- MoSeTe, freestanding sheet, bilayer, 180° twist, Te on top of Se: HSE06@PBE calculated smallest valence-to-conduction band gap at the same k-point 1.401 eV